DFT results

Zn8Se7Te [R3m] (+0.75% uniaxial strain along [0001]) was studied in PBEsol, where its m_e* equals 0.08 m₀.

Within PBE, Ge3N8Zr3 [#44] (-1% uniaxial strain along [001]) is found to have a m_e* of 0.25 m₀.

GdInGa2O6 [Cm] was studied in PBE, where its m_e* equals 0.25 m₀.

Within r²SCAN+rVV10, Ga3S2Se [#12] (remark: doubtful) is found to have a m_e* of 0.19 m₀.

Within PBEsol, GeO4Sn [#31] (+3% uniaxial strain along [100]) is found to have a m_e* of 0.17 m₀.

Within PBEsol, InN4ScY2 [#160] is found to have a m_e* of 0.36 m₀.

HfO7SnSr3 [#107] (+2.25% biaxial strain in the (001) plane, other dimensions held) was studied in PBEsol, where its m_e* equals 0.44 m₀.

Al4InN6Sc [#156] was studied in PBEsol, where its m_e* equals 0.37 m₀.

Within r2SCAN, Ag2CO3 [P63/mmc] is found to have a m_e* of 0.52 m₀.

chalcopyrite magnesium silicon phosphide [#122] (+1.5% biaxial strain in the (001) plane) was studied in PBE, where its m_e* equals 0.36 m₀.

CdGeH2O4 [#6] (-3% biaxial strain in the (001) plane, other dimensions held) was studied in r2SCAN, where its m_e* equals 0.29 m₀.

CsCuS2 [#63] was studied in r2SCAN, where its m_e* equals 0.97 m₀.

Within r2SCAN, GeO8Si2Ti [#156] (at 20 GPa) is found to have a m_e* of 0.87 m₀.

BrClI4K2Sn [#107] was studied in r²SCAN+D3(BJ), where its m_e* equals 0.26 m₀.

Within LDA, CaO6PbTiZr [#38] (remark: doubtful) is found to have a m_e* of 0.86 m₀.

HfMgO8Ta2 [#3] was studied in PBE, where its m_e* equals 1.25 m₀.